Simulation summary

- reaction in which OH⁻, accompanied by N(CH3)4⁺, splits the Si–N bond of the silicon nitride model fragment Si(NH2)(OH)2-N(SiH3)2 in an aqueous medium, 3 further explicit waters, etchant at 1 mol/L, its parts already together, associative path: LC-ωPBE-D3(BJ)/SMD//B3LYP-D4 (remark: this method missed its lab check; ωB97M-V's Si-N barriers are far below those from measured etch rates) Gibbs energy barrier at 25 °C (largest rise from the reactants or any minimum reached first) 62.7 kJ/mol, log10 of the Eyring rate per bond in s⁻¹ (25 °C, 1 mol/L of preassociated etchant) 1.8
- Al-N bond breaking by F⁻(aq) in AlN modeled as an Al(OH)F(H2O)-NHAl(OH)2(H2O) cluster, 3 further explicit waters, etchant at 1 mol/L, a path on which the metal first binds the new group: ωB97M-V/SMD//B3LYP-D4 (remark: this method missed its lab check; the metal has fewer neighbors than in many solids, so may react far more easily than its film; the metal may hold too few waters; ωB97M-V's barriers on metals are below measured ones; forms with a further bridge, which can be much lower, were left out) Gibbs energy barrier at 25 °C (largest rise from the reactants or any minimum reached first) 46.8 kJ/mol, log10 of the Eyring rate per bond in s⁻¹ (25 °C, 1 mol/L of etchant) 4.6
- H3PO4-promoted hydrolytic cleavage of the SiF2-NH bond (Si–N) in cyclic SiF2NH(SiH2NH)2 (a cluster model for silicon nitride) in water, 3 further explicit waters, etchant at 1 mol/L, associative path: r²SCAN-D4/SMD//B3LYP-D4 (remark: this method missed its lab check; ωB97M-V's Si-N barriers are far below those from measured etch rates) Gibbs energy barrier at 25 °C (largest rise from the reactants or any minimum reached first) 72.6 kJ/mol, log10 of the Eyring rate per bond in s⁻¹ (25 °C, 1 mol/L of etchant) 0.1
- aqueous oxidation of the Si-Si bond of SiH3-SiH3 (a cluster model of silicon) by H2O2 with HCl, 3 further explicit waters, etchant at 1 mol/L, its parts already together, an alternative to the lowest path found, one-step oxidation: PBE0-D3(BJ)/SMD//B3LYP-D4 (remark: this method missed its lab check) Gibbs energy barrier at 25 °C (largest rise from the reactants or any minimum reached first) 124.0 kJ/mol
- aqueous Al-Sb scission with H3PO4 as the etching species (AlCl2(H2O)-SbH2 cluster for AlSb), 3 further explicit waters, etchant at 1 mol/L, a path on which the metal first binds the new group: LC-ωPBE-D3(BJ)/SMD//B3LYP-D4 (remark: this method missed its lab check; the metal has fewer neighbors than in many solids, so may react far more easily than its film; the metal may hold too few waters; ωB97M-V's barriers on metals are below measured ones) Gibbs energy barrier at 25 °C (largest rise from the reactants or any minimum reached first) 32.4 kJ/mol, log10 of the Eyring rate per bond in s⁻¹ (25 °C, 1 mol/L of etchant) 7.1
- cleavage of the Si-H bond of SiH(CH3)2-H (a cluster model of hydrogen-rich SiC or SiCO) by HF2⁻ in aqueous solution, 3 further explicit waters, etchant at 1 mol/L, direct path with no adduct: LC-ωPBE-D3(BJ)/SMD//B3LYP-D4 (remark: this method missed its lab check) Gibbs energy barrier at 25 °C (largest rise from the reactants or any minimum reached first) 89.0 kJ/mol, log10 of the Eyring rate per bond in s⁻¹ (25 °C, 1 mol/L of etchant) -2.8
- NH3-assisted oxidation by H2O2 in water of the Ge-Si bond in a GeH(SiH3)2-SiH3 cluster representing SiGe, 3 further explicit waters, etchant at 1 mol/L, its parts already together, an alternative to the lowest path found, multistep oxidation: LC-ωPBE-D3(BJ)/SMD//B3LYP-D4 (remark: this method missed its lab check; ωB97M-V's barriers for Ge and SiGe are far above those from measured etch rates) Gibbs energy barrier at 25 °C (largest rise from the reactants or any minimum reached first) 117.6 kJ/mol
- the aqueous cleavage of the Si-O bond of Si(OH)F2-OH by HF, 3 further explicit waters, etchant at 1 mol/L, an alternative to the lowest path found, associative path: LC-ωPBE-D3(BJ)/SMD//B3LYP-D4 (remark: this method missed its lab check; the vibrations don't confirm a saddle) Gibbs energy barrier at 25 °C (largest rise from the reactants or any minimum reached first) 42.4 kJ/mol
- aqueous cleavage of the B-O bond of [BF3-OSiH3]⁻ (a cluster model of borosilicate glass) by acid hydrolysis with H3O⁺, 3 further explicit waters, etchant at 1 mol/L, direct path with no adduct: PBE0-D3(BJ)/SMD//B3LYP-D4 (remark: this method missed its lab check) Gibbs energy barrier at 25 °C (largest rise from the reactants or any minimum reached first) 108.8 kJ/mol, log10 of the Eyring rate per bond in s⁻¹ (25 °C, 1 mol/L of etchant) -6.3
- the aqueous cleavage of the Si-O bond of Si(OH)2F-OSiH3 (a cluster model of SiO2) by water, no further explicit waters, etchant at 1 mol/L, an alternative to the lowest path found, associative path: r²SCAN-D4/SMD//B3LYP-D4 (remark: this method missed its lab check) Gibbs energy barrier at 25 °C (largest rise from the reactants or any minimum reached first) 119.1 kJ/mol
- hydrolysis of the Si-Si bond in Si(OH)3-SiF3 (a cluster model of silicon) in aqueous solution, 3 further explicit waters, in pure water, an alternative to the lowest path found, associative path: r²SCAN-D4/SMD//B3LYP-D4 (remark: this method missed its lab check) Gibbs energy barrier at 25 °C (largest rise from the reactants or any minimum reached first) 60.0 kJ/mol
- aqueous Al-O scission with HCl as the etching species (Al(OH)2(H2O)-OAl(OH)2(H2O) cluster for Al2O3), 3 further explicit waters, etchant at 1 mol/L, its parts already together, a path on which the metal first binds the new group: DLPNO-CCSD(T)/CBS//B3LYP-D4 plus ωB97M-V/SMD solvation (remark: this method missed its lab check; the vibrations don't confirm a saddle; the metal has fewer neighbors than in many solids, so may react far more easily than its film; the metal may hold too few waters; ωB97M-V's barriers on metals are below measured ones; forms with a further bridge, which can be much lower, were left out) Gibbs energy barrier at 25 °C (largest rise from the reactants or any minimum reached first) 52.8 kJ/mol, log10 of the Eyring rate per bond in s⁻¹ (25 °C, 1 mol/L of preassociated etchant) 3.5
- oxidation of the Ga–Sb bond in the GaSb cluster model GaCl2(H2O)-SbH2 by Br2 in aqueous solution, 3 further explicit waters, etchant at 1 mol/L, multistep oxidation: ωB97M-V/SMD//B3LYP-D4 (remark: this method missed its lab check; a deeper minimum may come first, from which it would be higher; rough, as its top isn't a saddle; the metal has fewer neighbors than in many solids, so may react far more easily than its film; the metal may hold too few waters; ωB97M-V's barriers on metals are below measured ones) Gibbs energy barrier at 25 °C (largest rise from the reactants or any minimum reached first) 7.8 kJ/mol, log10 of the Eyring rate per bond in s⁻¹ (25 °C, 1 mol/L of etchant) 11.4
- aqueous-phase OH⁻ attack cleaving the Ta–N linkage of the TaO(OH)2-NHTaO(OH)2 cluster representing an oxidized tantalum nitride surface, 3 further explicit waters, etchant at 1 mol/L, hydrolysis: LC-ωPBE-D3(BJ)/SMD//B3LYP-D4 (remark: this method missed its lab check; the metal has fewer neighbors than in many solids, so may react far more easily than its film; the metal may hold too few waters; ωB97M-V's barriers on metals are below measured ones; forms with a further bridge, which can be much lower, were left out) Gibbs energy barrier at 25 °C (largest rise from the reactants or any minimum reached first) 45.3 kJ/mol, log10 of the Eyring rate per bond in s⁻¹ (25 °C, 1 mol/L of etchant) 4.8
- aqueous cleavage of the Si-Si bond of SiH2(NH2)-SiH3 (a cluster model of silicon-rich nitride) by water, 3 further explicit waters, in pure water, associative path: DLPNO-CCSD(T)/CBS//B3LYP-D4 plus ωB97M-V/SMD solvation (remark: this method missed its lab check) Gibbs energy barrier at 25 °C (largest rise from the reactants or any minimum reached first) 84.5 kJ/mol, log10 of the Eyring rate per bond in s⁻¹ (25 °C, in pure water) -2.0
- In-O bond-breaking reaction in wet etching of In silicate (cluster model [In(OH)3-OSi(OH)3]⁻) by aqueous H3PO4, 3 further explicit waters, etchant at 1 mol/L, a path on which the metal first binds the new group: ωB97M-V/C-PCM//B3LYP-D4 (remark: this method missed its lab check; a structure keeps a stray imaginary mode; the metal has fewer neighbors than in many solids, so may react far more easily than its film; the metal may hold too few waters; ωB97M-V's barriers on metals are below measured ones; forms with a further bridge, which can be much lower, were left out) Gibbs energy barrier at 25 °C (largest rise from the reactants or any minimum reached first) 48.7 kJ/mol
- breaking of the Ga–O bond in the Ga2O3 model compound Ga(OH)2(H2O)-OGa(OH)2(H2O) by the HO2⁻ ion (its O–O bond remaining unbroken) under aqueous conditions, 3 further explicit waters, etchant at 1 mol/L, a path on which the metal first binds the new group: LC-ωPBE-D3(BJ)/SMD//B3LYP-D4 (remark: this method missed its lab check; the metal has fewer neighbors than in many solids, so may react far more easily than its film; the metal may hold too few waters; ωB97M-V's barriers on metals are below measured ones; forms with a further bridge, which can be much lower, were left out) Gibbs energy barrier at 25 °C (largest rise from the reactants or any minimum reached first) 40.5 kJ/mol, log10 of the Eyring rate per bond in s⁻¹ (25 °C, 1 mol/L of etchant) 5.7
- aqueous cleavage of the Si-H bond of Si-H at a corner of a ten-atom cage cut from silicon and capped with H, as on a (111) face (a cluster model of silicon) by OH⁻ with N(CH3)4⁺, 3 further explicit waters, etchant at 1 mol/L, its parts already together, associative path: LC-ωPBE-D3(BJ)/SMD//B3LYP-D4 (remark: this method missed its lab check) Gibbs energy barrier at 25 °C (largest rise from the reactants or any minimum reached first) 76.9 kJ/mol, log10 of the Eyring rate per bond in s⁻¹ (25 °C, 1 mol/L of preassociated etchant) -0.7
- aqueous cleavage of the Si-Ge bond of SiH2-Ge on an edge of a ten-atom cage cut from silicon and capped with H, as on a (100) face, with Si elsewhere (a cluster model of SiGe) by OH⁻, 3 further explicit waters, etchant at 1 mol/L, direct path with no adduct: r²SCAN-D4/SMD//B3LYP-D4 (remark: this method missed its lab check; ωB97M-V's barriers for Ge and SiGe are far above those from measured etch rates) Gibbs energy barrier at 25 °C (largest rise from the reactants or any minimum reached first) 47.9 kJ/mol, log10 of the Eyring rate per bond in s⁻¹ (25 °C, 1 mol/L of etchant) 4.4
- Si–O bond cleavage in Si(OH)3-OSi(OH)2F (a cluster model of SiO2) by OH⁻ in aqueous solution, 3 further explicit waters, etchant at 1 mol/L, an alternative to the lowest path found, associative path: LC-ωPBE-D3(BJ)/SMD//B3LYP-D4 (remark: this method missed its lab check) Gibbs energy barrier at 25 °C (largest rise from the reactants or any minimum reached first) 65.8 kJ/mol
- the aqueous cleavage of the Si-O bond of Si(OSiH3)3-OSiH3 (a cluster model of SiO2) by HF2⁻ with NH4⁺, 3 further explicit waters, etchant at 1 mol/L, its parts already together, an alternative to the lowest path found, associative path: LC-ωPBE-D3(BJ)/SMD//B3LYP-D4 (remark: this method missed its lab check) Gibbs energy barrier at 25 °C (largest rise from the reactants or any minimum reached first) 60.8 kJ/mol
- the aqueous oxidation of the Ge-Si bond of Ge(SiH3)3-SiH3 (a cluster model of SiGe) by H2O2 with HCl, 3 further explicit waters, etchant at 1 mol/L, its parts already together, one-step oxidation: ωB97M-V/SMD//B3LYP-D4 (remark: this method missed its lab check; ωB97M-V's barriers for Ge and SiGe are far above those from measured etch rates) Gibbs energy barrier at 25 °C (largest rise from the reactants or any minimum reached first) 137.1 kJ/mol, log10 of the Eyring rate per bond in s⁻¹ (25 °C, 1 mol/L of preassociated etchant) -11.2
- scission of the Si–N bond of SiF2–NH in the SiNx ring cluster SiF2NH(SiH2NH) by HF accompanied by H3O⁺ in aqueous solution, 3 further explicit waters, etchant at 1 mol/L, its parts already together, associative path: r²SCAN-D4/SMD//B3LYP-D4 (remark: this method missed its lab check; rough, as its top isn't a saddle; ωB97M-V's Si-N barriers are far below those from measured etch rates) Gibbs energy barrier at 25 °C (largest rise from the reactants or any minimum reached first) 29.5 kJ/mol, log10 of the Eyring rate per bond in s⁻¹ (25 °C, 1 mol/L of preassociated etchant) 7.6
- HF/H3O⁺-mediated cleavage of the Ge–N bond in aqueous solution (oxidised germanium nitride surface modelled as a GeF3-NH2 cluster), 3 further explicit waters, etchant at 1 mol/L, its parts already together, associative path: ωB97M-V/SMD//B3LYP-D4 (remark: this method missed its lab check) Gibbs energy barrier at 25 °C (largest rise from the reactants or any minimum reached first) 97.2 kJ/mol, log10 of the Eyring rate per bond in s⁻¹ (25 °C, 1 mol/L of preassociated etchant) -4.2
- aqueous In-O scission with H2SO4 as the etching species (In(OH)2(H2O)-OIn(OH)2(H2O) cluster for In2O3), 3 further explicit waters, etchant at 1 mol/L, its parts already together, a path on which the metal first binds the new group: PBE0-D3(BJ)/SMD//B3LYP-D4 (remark: this method missed its lab check; the metal has fewer neighbors than in many solids, so may react far more easily than its film; the metal may hold too few waters; ωB97M-V's barriers on metals are below measured ones; forms with a further bridge, which can be much lower, were left out) Gibbs energy barrier at 25 °C (largest rise from the reactants or any minimum reached first) 57.5 kJ/mol, log10 of the Eyring rate per bond in s⁻¹ (25 °C, 1 mol/L of preassociated etchant) 2.7
- splitting of Si(OH)2F-OH at its Si-O bond by H2F3⁻ dissolved in water, 3 further explicit waters, etchant at 1 mol/L, associative path: LC-ωPBE-D3(BJ)/SMD//B3LYP-D4 (remark: this method missed its lab check) Gibbs energy barrier at 25 °C (largest rise from the reactants or any minimum reached first) 39.1 kJ/mol, log10 of the Eyring rate per bond in s⁻¹ (25 °C, 1 mol/L of etchant) 5.9
- the aqueous cleavage of the Ge-Ge bond of Ge(OH)F2-GeH3 (a cluster model of germanium) by OH⁻, 3 further explicit waters, etchant at 1 mol/L, associative path: ωB97M-V/SMD//B3LYP-D4 (remark: this method missed its lab check; ωB97M-V's barriers for Ge and SiGe are far above those from measured etch rates) Gibbs energy barrier at 25 °C (largest rise from the reactants or any minimum reached first) 128.5 kJ/mol, log10 of the Eyring rate per bond in s⁻¹ (25 °C, 1 mol/L of etchant) -9.7, log10 of the second-order Eyring rate constant per bond in L mol⁻¹ s⁻¹ (25 °C, dilute limit) -1.4
- Si-Si bond cleavage in Si(SiH3)F2-SiH3 (a cluster model of silicon) by HF2⁻ in aqueous solution, 4 further explicit waters, etchant at 1 mol/L, an alternative to the lowest path found, associative path: PBE0-D3(BJ)/SMD//B3LYP-D4 (remark: this method missed its lab check; rough, as a constrained structure stands in for a saddle) Gibbs energy barrier at 25 °C (largest rise from the reactants or any minimum reached first) 65.3 kJ/mol
- the aqueous oxidation of the In-Sb bond of In(OH)2(H2O)-SbH2 (a cluster model of InSb) by Br2, 3 further explicit waters, etchant at 1 mol/L, multistep oxidation: LC-ωPBE-D3(BJ)/SMD//B3LYP-D4 (remark: this method missed its lab check; the metal has fewer neighbors than in many solids, so may react far more easily than its film; the metal may hold too few waters; ωB97M-V's barriers on metals are below measured ones) Gibbs energy barrier at 25 °C (largest rise from the reactants or any minimum reached first) 30.2 kJ/mol, log10 of the Eyring rate per bond in s⁻¹ (25 °C, 1 mol/L of etchant) 7.5
- oxidative attack of H2O2 together with HF on the Si–Si bond of the silicon model cluster SiH(SiH3)(OH)-SiH3 in water, 3 further explicit waters, etchant at 1 mol/L, its parts already together, an alternative to the lowest path found, multistep oxidation: r²SCAN-D4/SMD//B3LYP-D4 (remark: this method missed its lab check) Gibbs energy barrier at 25 °C (largest rise from the reactants or any minimum reached first) 58.1 kJ/mol
- aqueous Ga-N scission with H3PO4 as the etching species (GaCl2(H2O)-NH2 cluster for GaN), 3 further explicit waters, etchant at 1 mol/L, a path on which the metal first binds the new group: LC-ωPBE-D3(BJ)/SMD//B3LYP-D4 (remark: this method missed its lab check; the metal has fewer neighbors than in many solids, so may react far more easily than its film; the metal may hold too few waters; ωB97M-V's barriers on metals are below measured ones) Gibbs energy barrier at 25 °C (largest rise from the reactants or any minimum reached first) 43.4 kJ/mol, log10 of the Eyring rate per bond in s⁻¹ (25 °C, 1 mol/L of etchant) 5.2
- oxidation of the Ga–P bond in the GaP cluster model Ga(OH)2(H2O)-PH2 by H2O2 in aqueous solution, no further explicit waters, etchant at 1 mol/L, multistep oxidation: LC-ωPBE-D3(BJ)/SMD//B3LYP-D4 (remark: this method missed its lab check; B3LYP-D4 and ωB97M-V disagree, so the saddle may be misplaced; the metal has fewer neighbors than in many solids, so may react far more easily than its film; the metal may hold too few waters; ωB97M-V's barriers on metals are below measured ones) Gibbs energy barrier at 25 °C (largest rise from the reactants or any minimum reached first) 117.0 kJ/mol, log10 of the Eyring rate per bond in s⁻¹ (25 °C, 1 mol/L of etchant) -7.7